{"compound": "ordered Mg0.8Zn0.2Ag", "space_group": "P4/mmm, tetragonal", "system": "(110) face, 9.2 Å slab", "method": "r2SCAN+SOC", "remark": "doubtful", "D(E) averaged from about 0.2 eV below to about 0.2 eV above EF [states/eV per atom]": 0.344}
{"compound": "NbTi2SiC4", "space_group": "P3m1, trigonal", "system": "(11-20) face, 8.1 Å slab", "method": "DFT-PBEsol", "D(E) averaged from about 0.2 eV below to about 0.2 eV above EF [states/eV per atom]": 0.376}
{"compound": "WRu6Al5", "space_group": "Cmmm, orthorhombic", "system": "(010) face, 12.7 Å slab", "method": "MGGAC", "D(E) averaged from about 0.2 eV below to about 0.2 eV above EF [states/eV per atom]": 0.516}
{"compound": "La5FeAg2", "space_group": "Pbam, orthorhombic", "system": "(010) face, 12.2 Å slab", "method": "DFT (LDA)", "D(E) averaged from about 0.2 eV below to about 0.2 eV above EF [states/eV per atom]": 0.990}
{"compound": "TiRhAs", "system": "(110) film, film thickness ~8 Å, plane indexed on the ordered lattice, Bi replacing the outermost As atoms", "method": "DFT-PBEsol", "D(E) averaged from about 0.2 eV below to about 0.2 eV above EF [states/eV per atom]": 0.504}
{"compound": "CeRh2Sn2", "space_group": "P4/nmm, tetragonal", "system": "(100) face, 6.6 Å slab", "method": "DFT-PBEsol", "D(E) averaged from about 0.2 eV below to about 0.2 eV above EF [states/eV per atom]": 1.970, "spin polarisation of the electronic states near the Fermi level [%]": 53.95, "maximum spin magnetic moment on a single atom [μB]": 0.885}
{"compound": "YRh2Zn2", "space_group": "P4/mbm", "method": "DFT (LDA)", "D(E) averaged from about 0.2 eV below to about 0.2 eV above EF [states/eV per atom]": 0.320}
{"compound": "ordered PtGe0.5Sn0.5", "space_group": "Pmmn, orthorhombic", "system": "(100) face, 6.0 Å slab", "method": "MS-B86bl", "D(E) averaged from about 0.2 eV below to about 0.2 eV above EF [states/eV per atom]": 0.375}
{"compound": "CaPt6B2", "space_group": "P6/mmm, hexagonal", "method": "DFT-PBEsol", "D(E) averaged from about 0.2 eV below to about 0.2 eV above EF [states/eV per atom]": 0.300, "G_VRH [GPa]": 43.79, "polycrystalline Young's modulus (Hill) [GPa]": 121.8, "second-order elastic constant C11 [GPa]": 277.3, "second-order elastic constant C12 [GPa]": 144.7, "second-order elastic constant C13 [GPa]": 105.9}
{"compound": "TiV5W6", "space_group": "Immm, orthorhombic", "system": "(001) face, 19.5 Å slab", "method": "DFT-PBEsol", "D(E) averaged from about 0.2 eV below to about 0.2 eV above EF [states/eV per atom]": 0.964}
{"compound": "La5SiTe4", "space_group": "I4/m, tetragonal", "method": "DFT (LDA)", "D(E) averaged from about 0.2 eV below to about 0.2 eV above EF [states/eV per atom]": 0.530}
{"compound": "Sc2SnN", "space_group": "R-3m, rhombohedral", "system": "(11-20) face, 6.5 Å slab", "method": "r2SCAN+D3(BJ)", "D(E) averaged from about 0.2 eV below to about 0.2 eV above EF [states/eV per atom]": 0.590}
{"compound": "PtPd2Al", "space_group": "I4/mcm, tetragonal", "system": "(101) face, 11.1 Å slab", "method": "DFT (LDA)", "D(E) averaged from about 0.2 eV below to about 0.2 eV above EF [states/eV per atom]": 0.604}
{"compound": "Pt4CuGa", "space_group": "C2/m", "system": "(110) surface, 10.8 Å film", "method": "mBEEF", "D(E) averaged from about 0.2 eV below to about 0.2 eV above EF [states/eV per atom]": 0.596}
{"compound": "Ta2WMo2", "space_group": "Fmm2, orthorhombic", "system": "(010) face, 6.8 Å slab", "method": "MS0", "D(E) averaged from about 0.2 eV below to about 0.2 eV above EF [states/eV per atom]": 0.974}
{"compound": "CrRu2", "space_group": "Pnma, orthorhombic", "system": "(100) face, 7.7 Å slab", "method": "DFT-PBEsol", "D(E) averaged from about 0.2 eV below to about 0.2 eV above EF [states/eV per atom]": 1.167}